oxygen interstitial defect in amorphous In-Ga-Zn oxide of metal composition In:Ga:Zn = 2:1:1 (site that forms a peroxide in charge state 0, with one O bonded to Ga at 2.01 Å and In at 2.18 Å and the other to In at 2.20, 2.21 and 2.60 Å) was studied in HSE06 hybrid DFT (remark: a learned potential made the glass; not checked against measurements, and a related check on crystals missed; the RPA puts such levels lower in energy; one site in one model), where its (0/2-) thermodynamic transition level below the conduction band edge equals 0.61 eV.

W migration by the interstitial mechanism in theta-Al2O3 [C2/m] (path: the lowest for long-range travel along one line, charge +2) was studied in r2SCAN meta-GGA (remark: a rival form or path lies close; the supercell may bias an open shell's anisotropy; not checked against measurements), where its activation energy for migration under hydrostatic strain, volume change -1.5% equals 1.119 eV, its activation energy for migration under hydrostatic strain, volume change +1.5% equals 1.206 eV, its migration barrier E$_m$ (ε$_{biaxial}$ = +2%, (001) plane) equals 1.270 eV, its hopping barrier at ε = -1% under uniaxial stress σ ∥ [100] equals 1.242 eV and its hopping barrier at ε = +1% under uniaxial stress σ ∥ [100] equals 1.096 eV.

an isolated pair of neutral Ca and Tl atoms (lowest electronic state found, relative to the separate atoms) was studied in scalar-relativistic r2SCAN (remark: not checked against measurements; lacks spin-orbit coupling, which matters here), where its potential energy of interaction with the atoms 1 Å apart equals 181.9 eV, its potential energy of interaction with the atoms 1.1 Å apart equals 121.5 eV, its potential energy of interaction with the atoms 1.2 Å apart equals 82.60 eV, its potential energy of interaction with the atoms 1.3 Å apart equals 56.88 eV, its potential energy of interaction with the atoms 1.4 Å apart equals 39.52 eV and its potential energy of interaction with the atoms 1.5 Å apart equals 27.52 eV.

The N-N pair (interstitial N) in elemental ruthenium [P6$_3$/mmc] (96-site supercell, N–N distance 2.58 Å, 3 shared host neighbors, each N coordinated by 6 Ru) was studied in PBEsol on rescaled r2SCAN geometries (remark: not checked against measurements), where its E$_b$ (positive if bound) equals -0.323 eV.

Within r2SCAN + T-matrix and Boltzmann transport, C-site Pd in 3C-carborundum (q = +2, without phonon-carrier scattering) (remark: this method missed its lab check on dopants that give free carriers; the defect's scattering is probably a little low; may not be converged in the phonon mesh) is found to have a critical defect concentration for a 10% drop in κ$_L$ at 300 K of 4.6e+18 cm⁻³ and a critical defect concentration for a 50% drop in κ$_L$ at 300 K of 6e+19 cm⁻³.

Within PBE0-D3(BJ)/SMD//B3LYP-D4, the aqueous cleavage of the In-N bond of In(OH)2(H2O)-NH2 (a cluster model of InN) by H3PO4 (3 further explicit waters, etchant at 1 mol/L, a path on which the metal first binds the new group) (remark: this method missed its lab check; the change with temperature is unreliable; the metal has fewer neighbors than in many solids, so may react far more easily than its film; the metal may hold too few waters; ωB97M-V's barriers on metals are below measured ones) is found to have a log10 k (Eyring, per bond, k in s⁻¹, 80 °C, 1 M etchant) of 4.0 and a log10 k (Eyring, per bond, k in s⁻¹, 160 °C, 1 M etchant) of 5.6.

N-site S in θ-tantalum(III) nitride [P$\bar{6}$m2] was studied in r2SCAN meta-GGA (remark: a doubtful electronic state; not checked against measurements), where its minimum principal component of the elastic dipole tensor (positive = expansive) equals 19.4 eV, its intermediate eigenvalue of the elastic dipole tensor (positive for lattice expansion) equals 19.4 eV and its largest principal value of the elastic dipole tensor (positive for lattice expansion) equals 21.4 eV.

Within HSE06 hybrid DFT, a vacancy of O next to interstitial H in hexagonal La2O3 [P-3m1] (charge -2, spin 3/2, on the O site with 4 La at a mean 2.39 Å, about C3v symmetry, nucleus: O with 4 La at 2.33 to 2.43 Å, 4.65 Å from the atom with the most spin, mean of 6 alike) (remark: the ground state is unsure) is found to have a smallest-magnitude principal value of the ¹⁷O hyperfine tensor of -0.15 MHz, a ¹⁷O HFC principal value A$_{ii}$ (second largest in magnitude) of 0.17 MHz, a largest-magnitude principal value of the ¹⁷O hyperfine tensor of -1.76 MHz and a core contribution to the ¹⁷O Fermi contact term of 0.34 MHz.

Within r2SCAN+rVV10//rev-vdW-DF2, HfNI adsorbed on Hf/N-terminated HfN(100) (remark: the same calculation in rev-vdW-DF2 missed its lab check; the program warned about an electronic state) is found to have a formation energy w.r.t. Hf(s) + HI(g) + NH$_3$(g) + H$_2$(g) of -2.95 eV.

the reaction of the F⁻ anion with Si(OSiH$_3$)$_3$–OSiH$_3$ (model compound for SiO$_2$) that cleaves the Si–O linkage in water (microsolvated by 3 extra waters, 1 mol/L etchant, associative route) was studied in ωB97M-V/SMD//B3LYP-D4 (remark: this method missed its lab check), where its G$_{rel}$ of the reactant complex (RC) at 25 °C, with the infinitely separated reactants set to zero equals 45.6 kJ mol⁻¹, its Gibbs free energy change for forming the intermediate adduct from the separated reactants at 25 °C equals 27.3 kJ mol⁻¹, its Gibbs energy at 25 °C of the second transition state, where the silicon–oxygen bond breaks, referenced to infinitely separated reactants equals 79.2 kJ mol⁻¹ and its Gibbs free energy of the product complex relative to the separated reactants at 25 °C equals 36.6 kJ mol⁻¹.

An O atom (bonded to 2 In and 1 Ga; 3.94 Å from the defect) at an O vacancy holding one H (charge +1; as H on metal; the missing O was bonded to 3 In; nearest metals In at 2.2 Å, In at 2.2 Å, In at 3.0 Å, Zn at 3.2 Å and In at 3.7 Å) in underdense amorphous InGaZnO$_4$ of density 4.75 g/cm³ was studied in r2SCAN meta-GGA (remark: such values missed their lab check; a learned potential made the glass), where its ¹⁷O C_Q equals 4.28 MHz and its quadrupolar asymmetry parameter η$_Q$ equals 0.27.

free-standing pristine monolayer InSe (in a periodic sheet of 64 atoms) was studied in r2SCAN+rVV10, where its calculated gap between the filled and empty levels at Γ equals 2.15 eV.

Within a mean-field microkinetic model on rev-vdW-DF2 (worse than guessing on published processes), NbSi$_2$-on-NbSi$_2$(10$\bar{1}$2) thermal ALD (Si termination, Nb(N(CH$_3$)$_2$)5 first, SiH$_3$CH$_3$ second) (doses: 10 Pa for 2 s then 100 Pa for 10 s, with 5 s purges) (remark: this model missed its lab check; growth from the precursor alone may be false; the model has no sink for the precursor's carbon, so any that stays limits growth; saturation is unsure, as dense layers rebuild the surface; no growth of NbSi2, with solid NbC favoured; that may be false, as this functional puts deposition too far uphill; not yet steady) is found to have a net per-cycle Nb growth at 100 °C of 0.00 atoms/nm² and a net per-cycle Si growth at 100 °C of 0.00 atoms/nm².

Within CCSD(T)//ωB97X-D3(BJ), the gas-phase dissociative ionization e⁻ + AlH(SiMe3) → AlH + SiMe3⁺ + 2 e⁻ (remark: not checked against measurements) is found to have a thermochemical reaction threshold ΔE(0 K) of 7.75 eV.

Within r2SCAN meta-GGA, one excess Ge atom in hydrogenated a-SiN at 20 at.% H (net charge 0, mean of the cells) (remark: not checked against measurements; the glass is a bond-switching model; a lower path may be missing; the guest binds to a flaw of the glass in some cells) is found to have an effective migration barrier over 10 Å, measured from the lowest site of 2.93 eV.

Within LAK on r2SCAN geometries, an O atom (bonded to 1 Ga and 2 Zn; 2.87 Å from the defect) at an O vacancy holding one H (charge -1; as H on metal; the missing O was bonded to 1 Ga and 3 Zn; nearest metals Zn at 1.4 Å, Zn at 1.9 Å, Zn at 2.0 Å, Ga at 2.3 Å and Zn at 3.3 Å) in amorphous gallium zinc oxide with an atomic Ga:Zn ratio of 1:5 (remark: such values missed their lab check; a learned potential made the glass; it may ionize in a larger cell; metals trap two of the electrons, and in HSE06 such forms are almost never as stable as charge +1; the sign means little, as η is near 1) is found to have a ¹⁷O C_Q of 4.13 MHz.

Within RPBE//PBE0-D3(BJ), the gas-phase reaction ZrCp2Cl2 → ZrCpCl2 + Cp (remark: not checked against measurements) is found to have a reaction enthalpy at 298 K of 282.0 kJ mol⁻¹.

The reaction [C5H7O2]* + Ru(tmm)(CO)3 → [C5H7O2]Ru(tmm)(CO)2* + CO (Ru(tmm)(CO)3 = tricarbonyl(trimethylenemethane)ruthenium) at a full inhibitor layer of acetylacetone (enol) (bound by Hacac + OH* → C5H7O2* + H2O; 2.8 per nm²), less one molecule per cell, on Cu2O(100) with 5.6 bridging OH per nm² (a model of copper's native oxide) (1.43 nm² cell) was studied in rev-vdW-DF2//r2SCAN+rVV10 (remark: not checked against measurements), where its reaction energy to the adsorbed products, relative to the separated reactants equals 1.15 eV.

Interstitial W in Dy2O3 [Ia-3] was studied in HSE06 hybrid DFT, where its W–O nearest-neighbour bond length for charge 0 equals 2.27 Å.

Zr-site Mn in m-zirconium(IV) oxide (minimum-energy configuration at every charge state) was studied in HSE06 hybrid DFT (remark: not checked against measurements), where its relaxation volume ΔV$_{rel}$ of the -1 charge state, Fermi energy at the valence band edge equals -0.9 Å³ and its relaxation volume in charge state -1 with the Fermi level at the conduction band minimum equals -0.3 Å³.

SrNi$_2$Ge [P6$_3$/mmc] was studied in r2SCAN meta-GGA, where its lattice parameter a equals 4.096 Å and its c-axis lattice parameter equals 10.471 Å.

wurtzite AlN with In on 8.33% of the cation sites ((0001) film at +3% biaxial strain, one quasi-random Al44In4N48 cell) was studied in DFT (PBEsol) (remark: not checked against measurements), where its longitudinal sound velocity v$_{33}$^D equals 9.33 km s⁻¹.

Within ωB97M-V//ωB97X-D3(BJ), the gas-phase dissociation RuCp(SiH3)(CO) → Ru(SiH3)(CO) + Cp (remark: not checked against measurements) is found to have a BDE(0 K) of 4.30 eV.

P-site Te in indium monophosphide (defect charge +1, concentration 1e20 cm⁻³, carrier-phonon scattering not included) was studied in r2SCAN + T-matrix and Boltzmann transport (remark: this method missed its lab check on dopants that give free carriers; the defect's scattering is probably a little low), where its mean inverse phonon lifetime at 0.5 THz from defect-induced force-constant changes alone equals 0.010 ns⁻¹, its mean inverse phonon lifetime at 1 THz from defect-induced force-constant changes alone equals 0.39 ns⁻¹, its mean inverse phonon lifetime at 1.5 THz from defect-induced force-constant changes alone equals 12 ns⁻¹, its mean inverse phonon lifetime at 2 THz from defect-induced force-constant changes alone equals 32 ns⁻¹ and its mean inverse phonon lifetime at 3 THz from defect-induced force-constant changes alone equals 11 ns⁻¹.